{"compound": "bare Ir(111) slab", "system": "N atom (bonded to 2 C and Al, and to Ir of the surface; one of 2 alike) of intact adsorbed Al(NMe2)3, adsorbate coverage of 0.98 per nm²", "method": "RPBE ΔSCF on r2SCAN+rVV10 geometries", "remark": "not checked against measurements", "core-level N 1s binding-energy shift (relative to N bonded to 2 C and Al in gaseous Al(NMe2)3, after adding the adsorbate-free surface's work function) [eV]": 0.32}
{"compound": "a-Ga-Zn-O (cation ratio Ga:Zn = 2:1)", "system": "Zn atom (neighbours O at 1.91, 1.94, 1.98 and 2.15 Å; nearest metal Zn at 2.89 Å; 2.56 Å from the defect) at interstitial H (charge +1; as a hydroxyl; nearest metals Ga at 2.3 Å, Zn at 2.6 Å, Zn at 2.6 Å, Ga at 3.1 Å and Zn at 3.1 Å)", "method": "LAK on r2SCAN geometries", "remark": "such values missed their lab check; a learned potential made the glass", "⁶⁷Zn NMR quadrupolar coupling parameter C_Q [MHz]": 29.9, "quadrupolar asymmetry": 0.29}
{"compound": "3C-SiC", "space_group": "#216", "system": "interstitial P, defect charge +1, carrier-phonon scattering not included", "method": "PBEsol (partly with r2SCAN force constants) + T-matrix and Boltzmann transport", "remark": "the same calculation in r2SCAN missed its lab check on dopants that give free carriers; the defect's scattering is probably a little low; may not be converged in the phonon mesh; from a small supercell, whose images affect the defect strongly", "kL (300 K, defect conc. 1e17 cm⁻³) [W/(m·K)]": 480, "lattice thermal conductivity κL (300 K, 1e18 defects/cm³) [W/(m·K)]": 456, "lattice thermal conductivity at 300 K for a defect concentration of 1 × 10¹⁹ cm⁻³ [W/(m·K)]": 343, "κ_latt(300 K) at a defect concentration of 1×10²⁰ cm⁻³ [W/(m·K)]": 173}
{"compound": "Ta2C", "space_group": "P-3m1", "system": "F trapped at a vacancy of Ta, F next to 3 Ta, including the vacancy's formation, F taken from F2 gas, removed Ta referred to the pure element", "method": "RPBE on rescaled r2SCAN geometries", "remark": "not checked against measurements", "E_sol (no ZPE) [eV]": 1.93, "solution energy including r2SCAN zero-point energy [eV]": 1.97}
{"compound": "short-circuited TaN(111)/Hf0.5Zr0.5O2(001)/TaN(111) capacitor with a polar Pca2_1 film and Ta-terminated electrodes", "system": "8 cation planes thick, ordered alloy, rock-salt TaN strained to fit the film, abrupt single-domain model, polarization counted from cubic fluorite, with 1/2 O removed for each outermost cation at its top interface", "method": "PBEsol with a finer k-mesh on r2SCAN+rVV10 geometries", "remark": "not checked against measurements; an electrode reconstructed", "excess energy of the P↑ state over the P↓ state [J/m^2]": 0.12}
{"compound": "a regular As-As bond near the interface of Al2O3 on As-terminated In0.5Ga0.5As(001)", "system": "1.2 Å into the In0.5Ga0.5As from interface 1, the upper As-terminated (001) face of In0.5Ga0.5As against Al2O3, total charge 0, reaction: among the atoms of As-As + HCl, a step that breaks As-As and As-H and forms As-As and As-H", "method": "HSE06", "remark": "one path at one site in one model; not checked against measurements", "ΔEIS vs. neutral site + HCl(g) [eV]": -0.63, "relative energy of the final state (zero: separated neutral site and HCl gas molecule) [eV]": -1.39}
{"compound": "the gas-phase protolysis SiI2(CH3)(N(CH3)2) + HI → SiI3N(CH3)2 + CH4", "method": "CCSD(T)//ωB97X-D3(BJ)", "298 K reaction enthalpy [kJ mol⁻¹]": -64.6}
{"compound": "a-In-Zn-O (cation ratio In:Zn = 1:3)", "system": "O atom (bonded to 1 In and 2 Zn; to 1 In and 3 Zn without the defect; 2.95 Å from the defect) at an O vacancy with one H 3.5 Å away (charge -1; as H on metal; the missing O was bonded to 1 In and 3 Zn; the metals nearest to the vacant site are Zn at 1.5 Å, Zn at 2.0 Å, Zn at 2.1 Å, In at 2.1 Å and In at 3.5 Å)", "method": "LAK on r2SCAN geometries", "remark": "such values missed their lab check; a learned potential made the glass; it may ionize in a larger cell; metals trap two of the electrons, and in HSE06 such forms are almost never as stable as charge +1", "C_Q (e²qQ/h) of ¹⁷O [MHz]": -2.86}